Simulation summary

According to SevenNet-l3i5 (machine-learned potential), Mn4Pt2CuAg [C222] (remark: not the ground state) has a largest normal-mode wavenumber at the simulation cell's Brillouin-zone center of 260.9 1/cm and an energy of mixing ΔE<sub>mix</sub> (reference states: Mn<sub>2</sub>PtCu and Mn<sub>2</sub>PtAg, both in space group I-4m2) of -14.74 meV/atom.

At the GGA-PBEsol level, substitutional gallium on the zinc site in Mn2 Te4 Zn1 [I4<sub>1</sub>/amd] (site fraction 1/4) shows a density of electronic states g(E) within roughly 0.4 eV on either side of the Fermi level of 0.665 states/eV per atom, a spin polarization P close to the Fermi level of -3.59 %, a net spin magnetic moment per cell of 30.05 Bohr magnetons and a largest local magnetic moment (spin contribution) of 3.701 Bohr magnetons.

At the MACE-MPA-0 (machine-learned potential) level, Al4 Co1 Cu2 [C2/m] shows a shear modulus (VRH average) of 37.78 GPa, a Young's modulus (Voigt–Reuss–Hill average) of 102.2 GPa, a Hill-averaged Poisson ratio of 0.353, a polycrystalline longitudinal sound velocity of 5.664 km/s, a transverse acoustic velocity v<sub>T</sub> in polycrystalline form of 2.701 km/s and a θ<sub>D</sub>^el of 380.2 K.

According to HSE, the (11-20) surface plane of Al6 Au3 Co1 [P3m1] (6.3 Å slab) has a WF of 4.69 eV.

At the GGA-PBEsol level, the (11-20) surface plane of ordered Hf<sub>0.25</sub>Zr<sub>0.5</sub>Ti<sub>0.25</sub>N [P3m1] (7.7 Å slab) shows a WF of 3.80 eV.

According to r2SCAN+rVV10, substitutional arsenic on the selenium site (5-fold site) in MnSe (manganese monoselenide) [Amm2] (site fraction 1/12) has a net spin magnetic moment per cell of 0.938 Bohr magnetons and a largest local magnetic moment (spin contribution) of 4.326 Bohr magnetons.

At the GGA-PBEsol level, the (101) surface plane of Ir1 Mg5 Pd4 [P4/mmm] (9.3 Å slab) shows a surface energy of 1.80 J m⁻².

According to TPSS, substitutional oxygen on the fluorine site in LiNbF<sub>6</sub> (lithium hexafluoroniobate) [R-3] (x_O = 16.7%) has a calculated largest gap near E<sub>F</sub> of 2.734 eV and a calculated gap between the highest occupied and lowest unoccupied levels of 0.999 eV.